Dicarbonyl(cyclopentadienyl)(ethyl)ruthenium adsorbed on a full inhibitor layer of acetic acid (bound by AcOH → C2H3O2* + ½ H2; 7.6 per nm²), less one molecule per cell, on bare ruthenium(0001) (1.57 nm² surface unit cell, gas-phase pressure of 10 Pa) was studied in transition-state theory on rev-vdW-DF2//r2SCAN+rVV10 (remark: not checked against measurements; with estimated vibrations), where its log10 of the equilibrium fractional coverage of the molecular (non-dissociated) precursor state at 250 °C, ignoring its reactions equals -10.8.

SrCu2Si2 (space group #139) was studied in PBEsol + Boltzmann transport (remark: the same calculation in r2SCAN missed its lab check), where its electron mean free path λ along a at 295 K, from the ρλ product and the phonon-limited resistivity equals 12.5 nm, its λc at 295 K, electron mean free path from (ρλ)_c/ρph,c equals 13.9 nm, its λe along a (current-weighted, T = 295 K) equals 13.0 nm and its current-weighted average electronic mean free path in the c direction at 295 K equals 14.2 nm.

An O atom (in a molecule with no bond to the surface; bonded to S; accepting an H bond from O; one of 2 alike) of intact adsorbed MeSO3H on amorphous SiO2 with 4.1 OH per nm² (coverage 0.69 per nm²) was studied in HSE06 ΔSCF on r2SCAN+rVV10 geometries (remark: its lab check passed, but had no case like this; one small patch, and a learned potential made the glass; the surface is metastable, as it has a lower form), where its binding energy Eb of the oxygen 1s level with respect to the vacuum level of the surface without adsorbates (calibrated to one measured line) equals 537.82 eV and its ΔEB(O 1s) relative to the substrate line equals -0.35 eV.

Within harmonic transition-state theory on r2SCAN+rVV10//rev-vdW-DF2, SiH3SiH2* → SiH3* + SiH2* on Ni/Si-terminated NiSi(111) (remark: the same calculation in rev-vdW-DF2 missed its lab check on barriers; the saddle has no imaginary mode on a rigid slab; an earlier saddle may be higher) is found to have a decadic logarithm of the forward rate coefficient in s⁻¹ at 200 °C of 11.1, a decadic logarithm of the forward rate coefficient in s⁻¹ at 300 °C of 11.2, a decadic logarithm of the forward rate coefficient in s⁻¹ at 400 °C of 11.2 and a base-10 logarithm of the per-site reverse rate constant in s⁻¹ at 300 °C and unit coverages of 5.6.

the gas-phase oxidative addition Rh(C2H4)Cp + NH3 → RhH(C2H4)(NH2)Cp was studied in CCSD(T)//ωB97X-D3(BJ) (remark: the same calculation in ωB97M-V missed its lab check on activation energies; its basis overbinds saddles with such heavy atoms, so the barrier is probably too low), where its enthalpy barrier at 298 K with respect to the free reactants on the singlet potential energy surface equals 15.7 kJ mol⁻¹.

Within PBE0-D3(BJ)//ωB97X-D3(BJ), the CBr2I + I⁺ + 2e⁻ channel in the electron ionization of gas-phase CBr2I2 is found to have a thermochemical threshold at 0 K of 11.90 eV.

Within r²SCAN, an O atom (bonded to 1 Ga and 2 Zn at 1.81 to 1.92 Å) (the lower in coupling of 2 such) in amorphous InGaZnO4 of low density (4.75 g/cm³) (defect-free, quenched sample 4) (remark: such values missed their lab check; a learned potential made the glass) is found to have a ¹⁷O C_Q of 3.92 MHz and an electric-field-gradient (EFG) asymmetry η of 0.60.

The reaction CHO2* + H2 → HCOOH + H* at a full inhibitor layer of HCOOH (bound by HCOOH + OH* → CHO2* + H2O; 4.5 per nm²) on amorphous Al2O3 with 7.2 OH per nm² (1.11 nm² cell) was studied in optB88-vdW//r2SCAN+rVV10 (remark: r2SCAN+rVV10 missed its lab check on layers' densities and losses; one patch of a glass that a learned potential made; the slab has a lower form), where its reaction barrier from the adsorbed state equals 1.54 eV, its energy of the transition state with respect to the separated reactants equals 1.43 eV, its energy of the adsorbed products relative to the separated reactants equals 1.21 eV, its reaction energy between isolated reactants and isolated products equals 2.25 eV and its energy cost of desorbing the volatile by-product equals 1.05 eV.

Within r2SCAN+rVV10, the reaction Mg* + 2 Cl* + HBr(g) → Mg vacancy + MgClBr(g) + HCl(g) at a top Mg atom (originally bonded to 5 Cl) on MgCl2(10-14) slab (1.56 nm² supercell) (remark: this method missed its lab check on which materials etch) is found to have an overall reaction energy per removed atom of 3.29 eV.

EtSH adsorbed on chlorinated rutile TiO2(110), with 2.6 terminal Cl and 2.6 bridging Cl per nm² (intact molecule, surface coverage 0.87 nm^-2) was studied in r2SCAN+rVV10, where its E_def(surface) equals 0.25 eV, its adsorbate strain energy (distortion/interaction analysis) equals 0.01 eV, its adsorbate-surface interaction energy E_int at the adsorbed geometry equals -1.55 eV and its nonlocal correlation contribution to the adsorption energy (dispersion) equals -0.41 eV.

Within r²SCAN, an O atom (bonded to 3 Ga; 3.82 Å from the defect) at an O vacancy (charge +2; the missing O was bonded to 3 Ga; nearest metals Ga at 2.5 Å, Ga at 2.6 Å, Ga at 2.8 Å, Zn at 3.5 Å and Ga at 3.6 Å) in amorphous In-Ga-Zn oxide (In:Ga:Zn = 1:2:1) (remark: not checked against measurements; a learned potential made the glass; includes a lasting rearrangement of the glass; without the cell's charged background, about 0.2 eV higher per unit of positive charge; with the core hole its sign may differ) is found to have an initial-state chemical shift of the O 1s binding energy from its mean in the defect-free film of 0.17 eV and a change in the atom's initial-state O 1s binding energy on introducing the defect of -0.30 eV.

Within r²SCAN, interstitial O at the Σ5 (310)[001] STGB in CaF2-type CoSi2 (minimum-energy interstitial configuration, one solute per 0.89 nm²) (remark: not checked against measurements) is found to have a segregation energy relative to an interstitial site in bulk CoSi2 (negative = favourable) of -1.50 eV.

Within r²SCAN, boron-doped wurtzite Al0.67Sc0.33N (8.33% of cation sites) ((0001) growth plane, 0% biaxial strain, disorder represented by a single quasi-random Al28Sc16B4N48 supercell) (remark: not checked against measurements) is found to have an a of 3.247 Å and a c lattice parameter of 4.941 Å.

The Zn–vacancy pair in diamond cubic silicon (charge -1, spin 1/2, about Cs symmetry, nucleus: Si with 3 Si at 2.36 to 2.40 Å and 1 Zn at 2.72 Å, 4.13 Å from the atom with the most spin, mean of 2 alike) was studied in r2SCAN on HSE06 geometries, where its Voronoi spin population of the atom equals 0.045 electrons.

One Ne atom in porous carbon-doped oxide (SiCOH) with a methyl-to-silicon ratio of 2:3 (Si27C18O45H54 supercell) (site of lowest insertion energy in one supercell, nearest atom of the unperturbed glass 2.98 Å from its center, tightest contact Ne–H 2.98 Å, thermal motion neglected) was studied in r2SCAN+rVV10 (remark: the glass is a bond-switching model), where its rigid-host harmonic ω_max of the guest equals 50 cm⁻¹, its 2nd highest guest harmonic frequency in the frozen-host approximation equals 50 cm⁻¹ and its 3rd highest guest harmonic frequency in the frozen-host approximation equals 40 cm⁻¹.

Within ωB97M-V/SMD//B3LYP-D4, the SiH2(GeH3)-GeH3 + HF2⁻ + NH4⁺ reaction (aqueous, Si-Ge cleavage, SiGe cluster model) (3 more waters included explicitly, 1 mol dm⁻³ etchant with its components already associated, proceeds associatively) (remark: this method missed its lab check) is found to have a G(reactant complex) − G(separated reactants) at 25 °C of 27.7 kJ mol⁻¹, a G(TS1) − ΣG(isolated reactants) at 25 °C (Si–F bond formation and 2 H transfers) of 78.1 kJ mol⁻¹, a Gibbs free energy of the first intermediate (adduct) relative to the separated reactants at 25 °C of 62.0 kJ mol⁻¹, a Gibbs energy of the 2nd intermediate with respect to the infinitely separated reactants at 25 °C (bond ruptured, new group attached to the centre) of 83.5 kJ mol⁻¹, an INT3 free energy at 25 °C referenced to infinitely separated reactants (after bond scission, with a new group on the reaction center) of 76.7 kJ mol⁻¹ and a Gibbs free energy change from the separated reactants to the product complex at 25 °C of -51.7 kJ mol⁻¹.

Within transition-state theory on rev-vdW-DF2//r2SCAN+rVV10, the reaction MoCl5 → MoCl4* + Cl* at a full inhibitor layer of (dimethylamino)trimethylsilane (bound by SiMe3(NMe2) → SiC5H14N* + ½ H2; 2.0 per nm²) on bare Co(0001) (1.47 nm² cell, gas at 10 Pa) (remark: not checked against measurements; an unconfirmed saddle; the inhibitors move aside, over an unknown barrier; with estimated vibrations) is found to have an Arrhenius activation energy Ea with the adsorbed state as initial state, T = 400 °C of 0.36 eV, a log k (base 10, k in s⁻¹) for the surface reaction from the adsorbed state at 400 °C of 10.5, a log10(k_−1/s⁻¹) for the reverse step at 400 °C of 12.5 and a log10 of the forward rate per site in s⁻¹ at 400 °C, ignoring the reverse reaction of 4.1.

the reaction Ir(Cp)* → Ir* + (Cp)* on Al/Ir-terminated IrAl(110) was studied in RPBE//rev-vdW-DF2 (remark: this method puts whole depositions too far uphill), where its ΔEr (each adsorbed species calculated separately) equals 1.39 eV.

The reaction O-H* + Hf(NEtMe)4 → O-Hf(NEtMe)3* + HNEtMe (Hf(NEtMe)4 = tetrakis(ethylmethylamido)hafnium) at a full inhibitor layer of butylphosphonic acid (bound by BuPO3H2 + OH* → PC4H10O3* + H2O; 3.3 per nm²), less one molecule per cell, on amorphous HfO2 with 6.7×10¹⁴ OH/cm² (1.19 nm² surface unit cell, gas-phase pressure of 10 Pa) was studied in transition-state theory on r2SCAN+rVV10 (remark: not checked against measurements; one patch of a glass that a learned potential made; with estimated vibrations), where its base-10 logarithm of the per-site net rate in s⁻¹ at 150 °C, assuming no competing reactions equals 2.3, its base-10 logarithm of the per-site net rate in s⁻¹ at 250 °C, assuming no competing reactions equals 0.6 and its base-10 logarithm of the per-site net rate in s⁻¹ at 350 °C, assuming no competing reactions equals -0.7.

Ta(NH2)F3(ads) → TaF3(ads) + NH2(ads) on ε-TaN(10-11) (N termination) was studied in r2SCAN+rVV10//rev-vdW-DF2 (remark: the same calculation in rev-vdW-DF2 missed its lab check), where its Ea from the adsorbed reactant equals 0.75 eV.

NF3 on an otherwise clean Mo(110) surface (coverage 0.89 per nm², reacted: split into N (on Mo) and 3 × F (on Mo), 3 F-N bonds opened) was studied in rev-vdW-DF2 (remark: the same calculation in r2SCAN+rVV10 missed its lab check; other products may be lower), where its energy of reactive adsorption from the gas phase, negative for exothermic adsorption equals -11.91 eV.

Within rev-vdW-DF2 on r2SCAN+rVV10 geometries, one S atom on free-standing graphene with a divacancy (remark: barely checked against measurements) is found to have an E_bind at the global-minimum site (free-atom reference, bound states positive) of 5.70 eV.

Within scalar-relativistic PBE0, a pair of neutral Na and S atoms in vacuum (lowest-energy electronic solution found, vs. two non-interacting atoms) (remark: not checked against measurements) is found to have an interaction potential at an internuclear distance of 0.4 Å of 849.1 eV, an interaction potential at an internuclear distance of 0.45 Å of 650.9 eV, an interaction potential at an internuclear distance of 0.5 Å of 502.2 eV, an interaction potential at an internuclear distance of 0.6 Å of 283.2 eV, an interaction potential at an internuclear distance of 0.7 Å of 163.8 eV and an interaction potential at an internuclear distance of 0.8 Å of 99.18 eV.

Within a collision-limit estimate on CCSD(T)//PBE0-D3(BJ) with Lindemann falloff, the gas-phase reaction AlI3 → AlI2 + I (remark: not checked against measurements) is found to have a lg(k_upper / s⁻¹) at 300 °C, 100 Pa of N2 of -16.1.